First-principles data

Within PET-MAD-S 1.6 (machine-learned potential), tetragonal Pb1 Se1 Sn4 Te4 (100) (I4mm, #107) (9.0 Å film) is found to have an E_surf of 0.20 J/m^2. The (001) surface of CoNi (Pmmn) (4.3 Å film) was studied in PBEsol, where its E_surf equals 3.49 J/m^2. monoclinic Ge2 Se1 Sn1 Te2 (010) (Cm, #8) (10.4 Å film) was studied in r²SCAN (remark: doubtful: it includes the strain energy of another functional's geometry), where its E_surf equals 0.27 J/m^2. monoclinic La2 Mg1 O6 Ti1 (010) (P2₁/c, #14) (8.5 Å film) was studied in LDA (remark: doubtful: it includes the strain energy of another functional's geometry), where its E_surf equals 1.41 J/m^2. Within SCC-DFTB (tight binding), the (0001) surface of 4H-Ag (P63/mmc) (4.7 Å film) is found to have an E_surf of 1.04 J/m^2. Measurements on Ag (Fm-3m) find a mean surface energy of 1.1 J/m². α-cristobalite SiO₂ (100) (P4₁2₁2, #92) (7.5 Å film) was studied in PET-MAD-S 1.6 (machine-learned potential), where its E_surf equals 0.62 J/m^2. In experiments on SiO2 (amorphous), the mean surface energy is 0.259 J/m² (296 K, surface in air, HF solution calorimetry). Within PBEsol, beta-Ge₃N₄ (0001) (P6₃/m, #176) (7.8 Å film) (remark: doubtful: it includes the strain energy of another functional's geometry) is found to have an E_surf of 2.12 J/m^2. The (001) surface of In (Fm-3m) (7.2 Å film) was studied in PBE, where its E_surf equals 0.31 J/m^2. Experimentally, In (phase not stated) has a mean surface energy of 0.674 J/m² (high temperature, printed temperature unit doubtful). tetragonal ordered In₀.₅Al₀.₅N (110) (I4̄2d, #122) (8.4 Å film) was studied in PBE, where its E_surf equals 1.72 J/m^2. trigonal B1 In1 N1 P1 (112̄0) (P3m1, #156) (5.1 Å film) was studied in PW91 (remark: doubtful: it includes the strain energy of another functional's geometry), where its E_surf equals 0.76 J/m^2. Within PET-OMat-S (machine-learned potential), monoclinic C1 Ge4 Si3 Sn2 (010) (Cm, #8) (7.8 Å film) is found to have an E_surf of 0.60 J/m^2. The (100) surface of LaLuO3 (Pnma) (5.9 Å film) was studied in PET-MAD-S 1.6+D3(BJ) (machine-learned potential), where its E_surf equals 1.44 J/m^2. Within r²SCAN, orthorhombic Ga1 In1 S2 Te1 (010) (Imm2, #44) (7.5 Å film) is found to have an E_surf of 0.41 J/m^2. trigonal Co2 Ni1 Si6 (112̄0) (P3̄m1, #164) (3.8 Å film) was studied in PBEsol, where its E_surf equals 1.79 J/m^2. The (100) surface of NiAl (C2/m) (21.4 Å film) was studied in PBEsol, where its E_surf equals 2.13 J/m^2. Within rVV10, the (11-20) surface of Ni2PAs (P-6m2) (3.5 Å film) (remark: doubtful: it includes the strain energy of another functional's geometry) is found to have an E_surf of 0.62 J/m^2. B3 BeS (110) (10.3 Å film) was studied in PBE, where its E_surf equals 0.62 J/m^2. Within PBE+rVV10L, cubic Al1 Lu1 Ni1 Re1 (110) (F4̄3m, #216) (4.4 Å film) (remark: doubtful: it includes the strain energy of another functional's geometry) is found to have an E_surf of 1.30 J/m^2. monoclinic As2 Ga3 Sb1 (010) (Cc, #9) (7.1 Å film) was studied in MACE-MPA-0+D3(BJ) (machine-learned potential), where its E_surf equals 0.69 J/m^2. The (001) surface of orthorhombic PtSi (Pnma) (6.0 Å film) was studied in r²SCAN (remark: doubtful: it includes the strain energy of another functional's geometry), where its E_surf equals 1.57 J/m^2. tetragonal Co1 Ta2 (101) (I4/mcm, #140) (5.8 Å film) was studied in PBE, where its E_surf equals 2.82 J/m^2. trigonal Ag1 Au2 (112̄0) (P3̄m1, #164) (7.2 Å film) was studied in LDA (remark: doubtful: it includes the strain energy of another functional's geometry), where its E_surf equals 1.38 J/m^2. tetragonal Ag2 Sn2 Sr1 (100) (I4/mmm, #139) (4.6 Å film) was studied in vdW-DF2, where its E_surf equals 0.55 J/m^2. Within PBE, monoclinic ordered Cd₀.₆Zn₀.₄S₀.₄Se₀.₆ (010) (Cm, #8) (8.3 Å film) is found to have an E_surf of 0.29 J/m^2.